Calculated properties

r2SCAN run on Zr₂CrCo₃ in R3̄m finished: average spin moment m_s per Cr site including the moments it induces = 1.93 Bohr magnetons, average spin moment m_s per Co site including the moments it induces = 1.02 Bohr magnetons
r2SCAN+U run on skutterudite EuRu₄Sb₁₂ finished: average spin moment m_s per Eu site including the moments it induces = 6.72 Bohr magnetons
r2SCAN+U run on RaCoF₄ in P2₁ finished: average spin moment m_s per Co site including the moments it induces = 3 Bohr magnetons
r2SCAN run on Ba₂ZrTcO₆ in Fm3̄m finished: average spin moment m_s per Tc site including the moments it induces = 2.89 Bohr magnetons
r2SCAN+U run on La₂MgMnO₆ in R3̄ finished: average spin moment m_s per Mn site including the moments it induces = 3 Bohr magnetons
r2SCAN+U+rVV10 run on NaCu₂ZrCl₈ in P1̄ finished: average spin moment m_s per Cu site including the moments it induces = 0.50 Bohr magnetons
r2SCAN run on HfTaCo₂ in Cmcm finished: average spin moment m_s per Co site including the moments it induces = 1.45 Bohr magnetons
r2SCAN+U run on K₃Zn₂FeF₉ in C2/m finished: average spin moment m_s per Fe site including the moments it induces = 4 Bohr magnetons